DFT results

compound, space group, functional, interfacial adhesion work with GaN(10−10) computed using r2SCAN+rVV10 [J/m2], interfacial energy with GaN(10−10) (r2SCAN+rVV10) [J/m2], adhesion-to-cohesion ratio for contact with GaN(10−10) at the r²SCAN-rVV10 level
orthorhombic ZrTi2Ni, "Cmcm, orthorhombic", r²SCAN+rVV10, 3.27, 1.15, 0.70